Calculated properties

When K2HgTe2 [No. 122] is calculated with r2SCAN+rVV10, the shear modulus is 12 GPa and the Young's modulus is 30 GPa.

When K4InTi4SbTe8 [P3m1] (double counting: fixed, kelvin: 600) is calculated with PBEsol+DMFT at 600 K with a fixed double counting, the magnetic ions' share of the states at the poorer edge of the gap by DMFT, taken as 0 if there is no gap or a wide band sets it is 0.00 %.

When RbBaFe3O6 [C2221] (couplings: orders-hse06, transition: Néel, kelvin: 300) is calculated with UppASD on a fit to orders in HSE06, the frequency of the highest magnons at 300 K is 34.9 THz and the Néel temperature that the spin dynamics takes is 1236 K.

We ran r2SCAN, harmonic on Mg2NbN3 [No. 15] and found that its lowest optical phonon at Γ (negative if imaginary) by r2SCAN is 132 cm⁻¹, its highest phonon at Γ without the LO shift by r2SCAN is 795 cm⁻¹, its lowest phonon among the waves that double the cell (negative if imaginary) by r2SCAN is 92 cm⁻¹, its most imaginary phonon (negative, or 0 if there is none) by r2SCAN is 0 cm⁻¹, its top of the phonon spectrum by r2SCAN is 845 cm⁻¹ and its mean phonon frequency by r2SCAN is 411 cm⁻¹.

We ran r2SCAN+rVV10 on Mo3O8 [No. 65] and found that its density is 4.74 g/cm³, its cohesive energy is 5.81 eV/atom and its states at Fermi level is 0.239 per eV per atom.

We ran DFT (r2SCAN) on Cs5GeO3(NH)(NH2) [No. 7] and found that its density is 4.16 g/cm³ and its cohesive energy is 3.32 eV/atom.

When Pd2AuGaO5 [C2/m] is calculated with r2SCAN+rVV10, the largest atomic moment is 0.25 μB, the magnetisation is 0.02 T, the size of the spin polarisation at Fermi level is 33 % and the lead of parallel spins over the best other order is -8 meV per magnetic atom.

We ran DFT (r2SCAN) on YGa3O6 [No. 14] and found that its volume is 11.9 Å³/atom.

When CoWN2 [Cmcm] is calculated with DFT (r2SCAN), the largest atomic moment is 2.38 μB, the magnetisation is 0.00 T and the lead of parallel spins over the best other order is -10 meV per magnetic atom.

When BeRh2SiS6 [No. 14] (no spin) is calculated with r2SCAN+rVV10, the volume is 17.2 Å³/atom.

We ran DFT (r2SCAN) on MgTi5Cr6Ge6 [No. 38] and found that its magnetic moment is 0.66 μB/atom.

When ZrMn2GaGe [No. 107] is calculated with DFT (r2SCAN), the volume is 16.5 Å³/atom.

When CsTl2Fe3O6 [No. 4] is calculated with r2SCAN+rVV10, the magnetic moment is 0.00 μB/atom.

We ran DFT (r2SCAN) on a (110)-oriented surface of FeN [No. 136] and found that its surface energy is 1.98 J/m2.

When PbGeTe2 [R3m] is calculated with r2SCAN+rVV10, the magnetic moment is 0.00 μB/atom.

We ran hybrid DFT (HSE06) on ZnCo3S4 [No. 31] and found that its theoretical least direct gap is 2.82 eV.